Computed values

## bixbyite indium oxide (space group Ia-3), V_In, charge -2, spin 1/2, on the In site with 6 O at a mean 2.19 Å, about C1 symmetry, nucleus: In with 6 O at 2.07 to 2.28 Å, 2.28 Å from the atom with the most spin
PBEsol on HSE06 geometries results
remark: this charge is never the stable one
quadrupolar coupling constant CQ of ¹¹⁵In: -108 MHz
spin density integrated over the atom's Voronoi cell: -0.005 electrons

## IGZO (InGaZnO4) (space group P2/m), Al_Zn-V_In pair, Ga and Zn ordered in rows, charge -1, spin 1/2, on the In site with 6 O at a mean 2.19 Å, about Cs symmetry, nucleus: In with 6 O at 2.11 to 2.29 Å, 3.97 Å from the atom with the most spin, mean of 2 alike
HSE06 results
quadrupolar coupling constant CQ of ¹¹⁵In: -135 MHz
asymmetry parameter of the electric-field-gradient (EFG) tensor: 0.37
spin density integrated over the atom's Voronoi cell: 0.000 electrons